Calculated properties

r2SCAN+rVV10 predicts that BiCaRb (space group P4/nmm) has a ΔE(VB1–VB2) of 0.05 eV.
DFT-r2SCAN gives BiCa2SbO6 (space group R3) a Bader partial charge averaged over Ca sites of 1.60 e, a Bader partial charge averaged over Bi sites of 1.94 e, a Bader partial charge averaged over Sb sites of 3.00 e and a Bader partial charge averaged over O sites of -1.36 e.
r2SCAN+U predicts that MnAgP2O7 (space group P21/c) has an elastic constant C44 of 64.1 GPa, an elastic constant C55 of 24.7 GPa, an elastic constant C66 of 30.0 GPa, an elastic constant C15 of -6.5 GPa, an elastic constant C25 of -8.8 GPa and an elastic constant C35 of 8.1 GPa.
DFT-r2SCAN gives Hf4Co2IrCu (space group R-3m) a magnitude of the Hf spin magnetic moment with spin-orbit coupling of 0.12 μ_B, a magnitude of the Co spin magnetic moment with spin-orbit coupling of 1.55 μ_B, a magnitude of the Ir spin magnetic moment with spin-orbit coupling of 0.18 μ_B and a total spin moment M_spin with spin–orbit coupling (SOC) of 2.07 μB per formula unit.
DFT-r2SCAN predicts that D022 Pt3V (space group I4/mmm) has a shear elastic modulus of 118 GPa, an E of 308 GPa, a Poisson ratio (ν) of 0.30, a density ρ of 17.9 g/cm3, a K of 257 GPa and an A^U of 0.53.
DFT-r2SCAN gives PdCuZn2 (space group Pmmn) a PDOS(EF) of palladium 4d orbitals per eV per atom of Pd of 0.20, a PDOS(EF) of copper 3d orbitals per eV per atom of Cu of 0.097 and a PDOS(EF) of zinc 3d orbitals per eV per atom of Zn of 0.007.
DFT-r2SCAN predicts that Cr2TiP3 (space group Pm) has a number of 3d electrons per titanium atom in filled states of 2.9, a DOS-weighted average of E − EF over occupied Ti 3d states of -2.73 eV, a number of 3d electrons per chromium atom in filled states of 5.0, a DOS-weighted average of E − EF over occupied Cr 3d states of -2.58 eV, a number of 3p electrons per phosphorus atom in filled states of 3.8 and a DOS-weighted average of E − EF over occupied P 3p states of -3.83 eV.
r2SCAN shifted to the HSE06 gap predicts that half-Heusler SnCoTa has a 589 nm absorption coefficient due to k-conserving transitions of 8.6 per μm and an ideal solar cell efficiency for a 0.5 μm thick absorber with direct absorption only of 16.8 %.
DFT-r2SCAN gives Cu2HfTe2Se (space group C2/m) an Eg (r2SCAN, no SOC) of 0.19 eV.
r2SCAN+rVV10 predicts that C16H18FN (space group C2) has an average Bader volume per C atom of 9.6 Å^3, an average Bader volume per H atom of 6.8 Å^3, an average Bader volume per N atom of 16.6 Å^3 and an average Bader volume per F atom of 15.4 Å^3.
DFT-r2SCAN gives Ag2ErHoSe4 (space group Cmm2) an electron effective mass m* of 0.46 m_0.
DFT-r2SCAN gives NaTlN (space group C2/m) a 450 nm reflectance of 61 %, a 550 nm reflectance of 62 %, a 633 nm reflectance of 62 % and a 650 nm reflectance of 62 %.
DFT-r2SCAN predicts that Zr5GeSb2 (space group I4/mcm) has a minimum Ge–Ge interatomic distance of 2.76 Å, a minimum Zr–Zr interatomic distance of 2.76 Å, a NN Zr–Ge separation of 2.85 Å and a NN Zr–Sb separation of 2.92 Å.
DFT-r2SCAN gives In5ZnMg4 (space group P-1) a PDOS(EF) of zinc 3d orbitals per eV per atom of Zn of 0.007, a PDOS(EF) of indium 5s orbitals per eV per atom of In of 0.11 and a PDOS(EF) of indium 5p orbitals per eV per atom of In of 0.37.
DFT-HSE06 predicts that IrGaCa2O6 (space group C2/m) has a highest Ir on-site moment magnitude within atom-centered spheres of 0.88 μ_B and a highest O on-site moment magnitude within atom-centered spheres of 0.15 μ_B.
DFT-HSE06 gives Li2PdF6 (space group P42/mnm) a calculated bandgap of 4.28 eV.